With WC, we obtain for PbFe7 (I4/mmm, #139) a magnetic moment of 2.00 μB/atom.

With LDA, we obtain for MoCuO4 (C2/c, #15) a magnetic moment of 0.05 μB/atom.